DFT results

| formula | system | theory | remark | energy of the heaped or upright form less the flat-lying form [eV] |
|---|---|---|---|---|
| a 4-atom Sn cluster on TiN(111), with a full layer of NH in the places of the next N | unreacted with the surface | DFT-PBEsol | the same calculation in r2SCAN+rVV10 missed its lab check; a lower flat form between the capping groups may have been missed; an idealized termination | -0.13 |
| cluster of 4 Ag atoms on Al(111) | unreacted with the surface | r2SCAN+rVV10 | this method missed its lab check | 0.56 |